With HSE06 at r2SCAN's lattice, we obtain for the complex formed by Ti substituting for Hf and Al substituting for Si in HfSiO₄ (I4₁/amd, no. 141) (Cs-symmetric defect, net charge -1) an average distance between the defect Al atom and 4 neighboring O atoms of 1.736 Å.